Simulation summary

r²SCAN predicts that Y2Cu2O2SeS (P4mm) has a mh* (ab plane) of 0.74 m_e and a hole effective mass along c of 3.6 m_e.

r²SCAN+rVV10 predicts that Sr₂CdSbP (Cmc2₁) has a hole effective mass along a of 0.20 m_e, a hole effective mass along c of 1.5 m_e and a hole effective mass along the b axis of 1.8 m_e.

r²SCAN predicts that Cs₂U₃HfO₁₂ (R3̄m) has a mh* (ab plane) of 7.9 m_e and a hole effective mass along c of 0.91 m_e.

r²SCAN+rVV10 predicts that Tl₂Bi₂US₆ (C2/m) has a hole eff. mass (7° from a) of 5.1 m_e, a hole effective mass along the b axis of 29 m_e and a hole mass 7° off the ab-plane normal of 42 m_e.